Relaxed structures from a DFT study of interstitial Na at the Cd core of the 30° Shockley partial in CdTe (F-43m)

They can include metastable forms and reference structures, such as a clean host or a free molecule. Learned potentials proposed many of the starting structures, and made any amorphous part.

The defect in the dipole's cell (Cd288NaTe288), relaxed in r2SCAN:
577
Lattice="24.8616 -22.7179 1.0841 23.4425 22.7179 -1.3517 0 0 18.5481" pbc="T T T"
Cd 33.18 11.876 -0.666
Te 30.522 10.885 -0.551
Cd 17.081 11.747 -0.552
Te 17.115 14.619 -0.551
Te 19.813 7.055 -0.489
Te 27.888 7.085 -0.454
Cd 22.488 7.993 -0.451
Cd 30.542 8.061 -0.527
Te 22.48 10.841 -0.492
Cd 25.157 11.792 -0.489
Te 25.181 14.635 -0.465
Cd 19.824 15.467 -0.455
Cd 27.859 15.61 -0.507
Cd 27.956 4.254 -0.356
Te 27.902 18.444 -0.426
Cd 22.65 19.374 -0.356
Te 19.97 18.329 -0.257
Te 30.866 -0.513 -0.125
Cd 17.448 0.374 -0.054
Cd 25.515 0.466 -0.135
Cd 33.472 0.514 -0.114
Te 20.354 -4.249 0.128
Cd 31.086 -3.353 0.119
Cd 23.012 -3.31 0.062
Te 36.628 -4.22 0.21
Te 17.765 -8.033 0.345
Cd 36.593 -7.108 0.334
Cd 15.047 -3.244 0.344
Cd 12.42 -7.072 0.613
Cd 39.33 -3.379 0.607
Te 9.741 -8.03 0.731
Te 12.402 -4.278 0.688
Cd 7.142 -3.28 0.845
Te 47.589 -0.501 0.844
Te 39.575 -0.503 0.903
Cd 44.957 0.478 0.942
Te 7.233 -0.448 0.962
Cd 4.602 0.504 1.086
Te 4.871 3.335 1.323
Cd 7.596 4.255 1.336
Cd 39.947 4.385 1.324
Te 7.652 7.107 1.441
Te 39.928 7.184 1.404
Cd 37.212 0.769 1.567
Te 13.118 3.177 1.618
Te 37.249 3.521 1.641
Cd 10.372 7.974 1.555
Cd 34.532 8.142 1.633
Te 34.532 10.949 1.645
Cd 13.066 11.775 1.647
Te 15.761 7.031 1.737
Cd 15.777 4.163 1.785
Te 31.9 7.117 1.788
Cd 18.439 7.967 1.822
Te 18.442 10.829 1.773
Te 26.508 10.86 1.828
Cd 21.132 11.739 1.837
Cd 29.177 11.831 1.771
Te 29.187 14.66 1.803
Te 21.264 3.3 1.937
Cd 31.933 4.296 1.873
Te 23.86 7.073 1.874
Cd 26.527 8.024 1.862
Te 21.175 14.59 1.865
Cd 23.853 15.566 1.861
Cd 26.613 19.402 1.911
Cd 13.6 0.306 1.991
Te 29.31 3.292 1.97
Cd 23.929 4.234 1.97
Te 23.93 18.41 1.959
Te 26.869 -0.492 2.194
Te 34.864 -0.508 2.209
Cd 21.507 0.473 2.175
Cd 29.515 0.467 2.18
Te 18.871 -0.485 2.259
Cd 24.404 -18.439 2.44
Te 24.376 -4.256 2.385
Te 32.493 -4.271 2.444
Cd 27.043 -3.326 2.379
Te 21.712 -19.418 2.507
Te 24.47 -15.607 2.526
Cd 27.16 -14.656 2.499
Te 27.174 -11.815 2.524
Cd 29.862 -10.887 2.541
Te 21.78 -8.026 2.543
Te 29.847 -8.038 2.497
Cd 24.451 -7.089 2.486
Cd 35.183 -3.377 2.493
Cd 19.006 -3.308 2.453
Cd 19.173 -14.61 2.622
Te 35.243 -11.873 2.624
Cd 21.821 -10.851 2.568
Cd 32.534 -7.133 2.555
Te 16.37 -4.284 2.628
Te 19.145 -11.796 2.665
Te 37.944 -8.065 2.663
Cd 16.421 -7.092 2.671
Cd 13.772 -10.845 2.847
Te 13.754 -8.037 2.914
Cd 40.638 -7.169 2.858
Te 40.693 -4.297 2.923
Cd 11.129 -3.275 3.032
Cd 8.417 -7.074 3.057
Te 8.446 -4.256 3.143
Cd 43.391 -3.37 3.06
Te 43.577 -0.522 3.215
Cd 40.966 0.526 3.228
Te 11.189 -0.472 3.327
Cd 8.582 0.537 3.26
Te 3.266 -0.475 3.395
Cd 0.623 0.483 3.448
Te 41.182 3.323 3.623
Te 8.949 3.346 3.661
Cd 38.586 8.126 3.736
Cd 11.72 4.175 3.865
Te 11.7 7.043 3.898
Te 35.901 7.22 3.937
Cd 35.85 4.426 3.975
Te 14.407 10.822 3.978
Cd 33.179 11.879 3.973
Te 17.211 3.28 4.147
Cd 14.397 7.945 4.052
Cd 30.541 8.063 4.108
Te 30.521 10.888 4.086
Cd 17.09 11.75 4.091
Te 17.126 14.617 4.09
Cd 27.864 15.608 4.131
Te 33.285 3.319 4.197
Cd 19.878 4.219 4.246
Te 19.815 7.067 4.155
Te 27.888 7.086 4.182
Cd 22.496 7.984 4.194
Te 22.491 10.828 4.154
Cd 25.164 11.792 4.151
Te 25.188 14.631 4.174
Cd 19.818 15.537 4.167
Te 27.922 18.441 4.214
Te 25.303 3.297 4.301
Cd 27.954 4.255 4.28
Te 19.897 18.393 4.254
Cd 22.59 19.373 4.266
Te 14.904 -0.503 4.501
Te 22.869 -0.48 4.503
Te 30.871 -0.511 4.511
Cd 25.517 0.469 4.5
Cd 33.48 0.514 4.517
Cd 17.525 0.47 4.582
Cd 28.411 -18.44 4.731
Te 28.419 -4.265 4.704
Cd 31.098 -3.35 4.747
Cd 23.019 -3.31 4.698
Te 25.71 -19.404 4.751
Cd 20.425 -18.428 4.839
Te 28.488 -15.599 4.815
Cd 31.191 -14.674 4.848
Cd 23.153 -14.643 4.85
Cd 25.832 -10.87 4.841
Te 25.804 -8.033 4.806
Cd 28.482 -7.107 4.808
Te 20.365 -4.259 4.771
Te 36.618 -4.22 4.845
Te 20.471 -15.604 4.929
Te 23.152 -11.812 4.883
Te 31.21 -11.821 4.862
Cd 33.912 -10.925 4.943
Te 33.911 -8.054 4.88
Cd 20.431 -7.082 4.865
Cd 15.028 -3.28 4.946
Cd 17.802 -10.854 4.992
Te 17.769 -8.04 4.985
Cd 36.592 -7.107 4.964
Te 15.122 -11.784 5.153
Cd 39.32 -3.389 5.247
Cd 12.421 -7.081 5.25
Te 12.396 -4.277 5.348
Te 9.739 -8.026 5.37
Cd 7.161 -3.282 5.477
Te 39.581 -0.508 5.531
Te 47.581 -0.502 5.488
Cd 44.939 0.47 5.542
Te 7.251 -0.449 5.585
Cd 4.616 0.505 5.718
Cd 12.494 0.302 5.827
Te 4.882 3.336 5.959
Cd 7.613 4.25 5.993
Cd 39.947 4.388 5.957
Te 39.928 7.187 6.042
Te 7.659 7.103 6.086
Cd 37.223 0.764 6.203
Te 13.034 3.168 6.184
Cd 10.382 7.956 6.238
Te 37.251 3.518 6.277
Cd 34.534 8.139 6.265
Te 34.533 10.947 6.28
Cd 13.062 11.783 6.282
Cd 15.744 4.069 6.443
Te 15.738 6.968 6.378
Te 31.9 7.118 6.424
Te 18.434 10.811 6.416
Cd 29.177 11.829 6.411
Te 29.184 14.657 6.445
Cd 31.932 4.298 6.506
Te 23.866 7.073 6.52
Cd 18.407 7.944 6.464
Cd 26.532 8.024 6.501
Te 26.509 10.859 6.47
Cd 21.12 11.738 6.464
Te 21.169 14.591 6.472
Cd 23.85 15.564 6.494
Cd 26.613 19.4 6.537
Te 21.273 3.299 6.58
Te 29.309 3.292 6.605
Cd 23.936 4.234 6.613
Te 23.928 18.41 6.562
Te 26.868 -0.491 6.83
Te 34.869 -0.506 6.845
Cd 21.518 0.47 6.809
Cd 29.514 0.467 6.813
Te 18.882 -0.479 6.892
Te 24.377 -4.255 7.023
Cd 27.044 -3.325 7.01
Te 21.712 -19.423 7.145
Cd 24.399 -18.44 7.073
Cd 27.159 -14.654 7.134
Te 29.848 -8.037 7.131
Cd 24.451 -7.088 7.122
Te 32.494 -4.268 7.08
Cd 35.184 -3.374 7.127
Cd 18.991 -3.305 7.073
Te 24.47 -15.607 7.161
Te 27.174 -11.813 7.159
Cd 21.822 -10.85 7.205
Cd 29.861 -10.885 7.175
Te 21.78 -8.026 7.184
Cd 32.534 -7.129 7.184
Cd 19.174 -14.61 7.256
Te 35.245 -11.885 7.273
Te 19.146 -11.796 7.304
Te 37.943 -8.059 7.298
Cd 16.421 -7.077 7.301
Te 16.357 -4.273 7.259
Cd 13.772 -10.842 7.482
Cd 40.638 -7.166 7.485
Te 13.757 -8.034 7.552
Te 40.693 -4.294 7.569
Cd 43.396 -3.372 7.624
Cd 8.412 -7.075 7.7
Cd 11.091 -3.216 7.667
Te 8.432 -4.26 7.791
Te 43.576 -0.524 7.846
Cd 40.967 0.528 7.844
Cd 8.646 0.431 7.901
Te 3.275 -0.476 8.025
Cd 0.632 0.483 8.072
Te 11.234 -0.484 8.157
Te 8.931 3.283 8.31
Te 41.184 3.323 8.257
Cd 38.586 8.13 8.371
Cd 11.705 4.031 8.525
Cd 35.85 4.428 8.605
Te 11.709 6.949 8.55
Te 35.901 7.221 8.573
Te 14.401 10.814 8.608
Cd 33.181 11.875 8.608
Cd 14.379 7.935 8.674
Cd 30.543 8.06 8.746
Te 30.523 10.885 8.724
Cd 17.082 11.753 8.725
Te 17.116 14.625 8.73
Te 17.2 3.23 8.792
Te 33.284 3.323 8.833
Te 19.813 7.056 8.786
Te 27.89 7.085 8.822
Cd 22.488 7.994 8.829
Te 22.481 10.842 8.792
Cd 25.158 11.793 8.788
Te 25.181 14.635 8.812
Cd 19.823 15.49 8.788
Cd 27.859 15.611 8.769
Te 19.954 18.356 8.79
Te 25.306 3.295 8.942
Cd 19.852 4.203 8.874
Cd 27.957 4.254 8.917
Te 27.902 18.444 8.857
Cd 22.641 19.374 8.885
Te 14.864 -0.554 8.964
Te 22.866 -0.48 9.145
Te 30.869 -0.511 9.145
Cd 25.515 0.466 9.138
Cd 33.475 0.518 9.143
Cd 17.449 0.375 9.22
Te 28.412 -4.267 9.339
Cd 23.012 -3.31 9.334
Te 25.712 -19.404 9.383
Cd 28.413 -18.441 9.362
Te 28.485 -15.599 9.45
Te 25.803 -8.035 9.443
Cd 28.482 -7.11 9.443
Te 20.354 -4.249 9.402
Cd 31.087 -3.352 9.376
Cd 20.425 -18.424 9.465
Cd 31.184 -14.667 9.481
Cd 23.155 -14.644 9.484
Te 23.153 -11.813 9.519
Te 31.21 -11.815 9.498
Cd 25.833 -10.872 9.478
Te 33.911 -8.041 9.514
Cd 20.427 -7.072 9.502
Te 36.629 -4.213 9.483
Te 20.472 -15.602 9.566
Cd 33.908 -10.908 9.573
Cd 17.801 -10.847 9.628
Te 17.765 -8.033 9.618
Cd 36.594 -7.1 9.599
Cd 15.048 -3.244 9.619
Te 15.122 -11.78 9.789
Cd 12.42 -7.072 9.888
Cd 39.334 -3.38 9.893
Te 9.742 -8.03 10.006
Te 12.403 -4.278 9.965
Cd 7.142 -3.279 10.124
Te 47.598 -0.502 10.125
Cd 44.973 0.495 10.116
Te 39.569 -0.496 10.154
Te 7.235 -0.447 10.236
Cd 4.603 0.504 10.358
Te 4.872 3.335 10.597
Cd 7.598 4.256 10.61
Cd 39.944 4.392 10.584
Te 7.655 7.109 10.715
Te 39.927 7.189 10.678
Cd 37.208 0.77 10.831
Cd 10.374 7.979 10.828
Te 13.119 3.178 10.892
Te 37.249 3.522 10.913
Cd 34.535 8.139 10.901
Te 34.533 10.946 10.918
Cd 13.073 11.784 10.916
Te 15.762 7.035 11.011
Te 18.445 10.833 11.048
Cd 29.178 11.831 11.046
Cd 15.777 4.166 11.059
Cd 31.934 4.296 11.145
Te 31.902 7.116 11.062
Cd 18.441 7.97 11.096
Cd 26.529 8.025 11.137
Te 26.509 10.861 11.104
Cd 21.127 11.768 11.108
Te 21.159 14.626 11.128
Te 29.187 14.66 11.08
Cd 23.85 15.572 11.132
Te 21.265 3.301 11.212
Te 29.311 3.292 11.244
Cd 23.93 4.235 11.246
Te 23.861 7.075 11.153
Te 23.899 18.418 11.222
Cd 26.591 19.401 11.183
Cd 13.6 0.308 11.265
Cd 21.508 0.473 11.449
Cd 29.515 0.466 11.448
Te 18.872 -0.485 11.534
Te 26.87 -0.493 11.466
Te 34.857 -0.5 11.479
Cd 27.043 -3.327 11.648
Cd 24.408 -18.438 11.706
Te 24.376 -4.256 11.658
Te 32.472 -4.276 11.713
Cd 35.148 -3.366 11.727
Cd 19.008 -3.307 11.727
Te 21.714 -19.414 11.779
Te 24.47 -15.606 11.798
Cd 27.16 -14.656 11.772
Te 27.172 -11.816 11.797
Cd 21.821 -10.851 11.84
Cd 29.86 -10.89 11.813
Te 21.78 -8.026 11.816
Te 29.842 -8.041 11.77
Cd 24.451 -7.089 11.758
Cd 32.529 -7.138 11.823
Cd 19.174 -14.609 11.891
Te 35.248 -11.868 11.897
Te 19.145 -11.795 11.938
Te 37.954 -8.051 11.931
Cd 16.422 -7.091 11.945
Te 16.371 -4.283 11.903
Cd 13.773 -10.845 12.121
Cd 40.645 -7.145 12.132
Cd 43.517 -3.429 12.128
Te 13.755 -8.037 12.188
Te 40.726 -4.249 12.236
Cd 8.417 -7.074 12.332
Cd 11.128 -3.275 12.308
Te 8.445 -4.256 12.422
Cd 40.952 0.554 12.442
Te 43.591 -0.518 12.46
Cd 8.582 0.538 12.535
Te 11.189 -0.471 12.602
Te 3.269 -0.475 12.67
Cd 0.631 0.493 12.718
Te 8.949 3.346 12.936
Te 41.183 3.331 12.891
Cd 38.586 8.127 13.01
Cd 11.72 4.177 13.139
Cd 35.846 4.431 13.239
Te 11.7 7.045 13.171
Te 35.901 7.223 13.211
Cd 33.181 11.878 13.245
Cd 14.397 7.948 13.325
Te 14.406 10.827 13.251
Te 17.212 3.282 13.421
Te 19.817 7.069 13.429
Cd 30.543 8.062 13.382
Te 22.485 10.846 13.424
Te 30.523 10.887 13.36
Cd 17.09 11.747 13.363
Cd 25.163 11.797 13.424
Te 17.124 14.621 13.36
Te 25.181 14.638 13.447
Cd 19.808 15.55 13.439
Cd 27.861 15.61 13.404
Te 33.285 3.32 13.474
Cd 19.88 4.22 13.52
Te 27.889 7.086 13.456
Cd 22.494 7.999 13.466
Te 19.853 18.433 13.528
Te 27.905 18.444 13.486
Cd 22.582 19.379 13.54
Te 25.304 3.296 13.575
Cd 27.955 4.254 13.553
Te 14.905 -0.502 13.775
Te 22.87 -0.481 13.777
Te 30.864 -0.512 13.785
Cd 25.518 0.468 13.773
Cd 33.469 0.516 13.784
Cd 17.526 0.472 13.856
Te 25.71 -19.398 14.024
Cd 28.414 -18.44 14.005
Te 20.367 -4.259 14.045
Te 28.411 -4.267 13.979
Cd 31.087 -3.35 14.021
Cd 23.021 -3.31 13.973
Cd 20.429 -18.424 14.106
Te 28.487 -15.599 14.089
Cd 31.19 -14.678 14.122
Cd 23.154 -14.643 14.121
Te 31.206 -11.826 14.136
Cd 25.831 -10.872 14.115
Te 25.801 -8.034 14.08
Cd 20.432 -7.082 14.139
Cd 28.479 -7.11 14.082
Te 36.53 -4.257 14.113
Te 20.47 -15.602 14.202
Te 23.15 -11.813 14.156
Cd 33.907 -10.937 14.217
Te 33.896 -8.066 14.154
Cd 36.582 -7.152 14.238
Cd 15.029 -3.279 14.22
Cd 17.802 -10.853 14.266
Te 17.77 -8.04 14.259
Te 15.123 -11.783 14.428
Cd 12.422 -7.081 14.524
Cd 39.168 -3.424 14.52
Te 9.74 -8.027 14.643
Te 12.397 -4.277 14.622
Na 42.164 -2.14 14.714
Cd 7.148 -3.284 14.75
Te 39.521 -0.483 14.785
Te 47.59 -0.498 14.762
Cd 44.963 0.487 14.821
Te 7.25 -0.451 14.859
Cd 4.616 0.505 14.994
Cd 12.494 0.303 15.102
Te 4.882 3.335 15.234
Cd 39.959 4.392 15.234
Cd 7.614 4.25 15.268
Te 39.93 7.188 15.316
Te 7.66 7.103 15.361
Cd 37.165 0.812 15.533
Te 13.034 3.169 15.458
Cd 10.383 7.957 15.513
Cd 34.532 8.14 15.539
Te 37.253 3.55 15.556
Te 34.533 10.948 15.554
Cd 13.066 11.783 15.56
Cd 15.745 4.071 15.716
Te 15.739 6.97 15.651
Te 31.9 7.118 15.699
Cd 18.408 7.944 15.737
Te 18.436 10.812 15.687
Te 26.509 10.861 15.74
Cd 21.117 11.757 15.736
Cd 29.178 11.829 15.684
Te 21.157 14.617 15.748
Te 29.183 14.657 15.716
Cd 31.931 4.298 15.784
Te 23.865 7.076 15.788
Cd 26.532 8.025 15.774
Cd 23.848 15.567 15.77
Te 23.901 18.415 15.843
Cd 26.595 19.398 15.812
Te 21.273 3.3 15.853
Te 29.308 3.292 15.88
Cd 23.936 4.236 15.884
Te 26.867 -0.493 16.105
Te 34.846 -0.521 16.122
Cd 21.519 0.47 16.083
Cd 29.512 0.467 16.091
Te 18.883 -0.478 16.166
Cd 24.403 -18.439 16.349
Te 24.377 -4.256 16.299
Cd 18.992 -3.305 16.347
Cd 27.044 -3.326 16.289
Te 21.708 -19.417 16.42
Te 24.466 -15.606 16.435
Cd 27.157 -14.656 16.408
Te 27.17 -11.815 16.433
Cd 29.858 -10.889 16.45
Te 29.841 -8.041 16.406
Cd 24.451 -7.089 16.398
Te 32.472 -4.274 16.358
Cd 35.157 -3.389 16.433
Cd 19.176 -14.608 16.531
Te 35.248 -11.883 16.548
Cd 21.823 -10.851 16.48
Te 21.78 -8.026 16.459
Cd 32.527 -7.136 16.462
Te 16.358 -4.273 16.533
Te 19.146 -11.795 16.578
Te 37.948 -8.054 16.577
Cd 16.422 -7.077 16.574
Cd 13.772 -10.841 16.757
Te 13.758 -8.034 16.826
Cd 40.644 -7.162 16.754
Te 40.724 -4.265 16.818
Cd 11.088 -3.216 16.939
Cd 8.412 -7.076 16.972
Te 8.429 -4.261 17.059
Cd 43.537 -3.488 17.126
Te 43.576 -0.56 17.13
Cd 8.645 0.43 17.175
Cd 40.948 0.528 17.155
Te 3.273 -0.477 17.3
Te 11.233 -0.485 17.431
Cd 0.635 0.491 17.354
Te 41.186 3.319 17.533
Te 8.93 3.282 17.585
Cd 38.587 8.129 17.649
Cd 11.704 4.03 17.799
Te 11.708 6.947 17.825
Cd 35.842 4.439 17.895
Te 35.899 7.23 17.85
Cd 14.378 7.932 17.948
Te 14.4 10.81 17.885
Te 17.2 3.229 18.065
Te 33.284 3.319 18.108
Cd 19.851 4.203 18.148
Te 14.864 -0.554 18.237
Te 25.305 3.294 18.213
Te 22.865 -0.48 18.42
Cd 28.415 -18.44 18.637
Te 28.412 -4.268 18.618
Te 25.711 -19.399 18.66
Cd 20.427 -18.422 18.749
Te 28.484 -15.598 18.724
Te 25.803 -8.035 18.718
Cd 28.481 -7.111 18.721
Te 20.47 -15.602 18.841
Cd 31.183 -14.668 18.755
Cd 23.155 -14.644 18.762
Te 23.152 -11.814 18.794
Te 31.208 -11.816 18.772
Cd 25.832 -10.872 18.754
Cd 33.907 -10.91 18.848
Te 33.909 -8.042 18.79
Cd 20.427 -7.072 18.777
Cd 17.801 -10.847 18.903
Te 15.122 -11.78 19.064
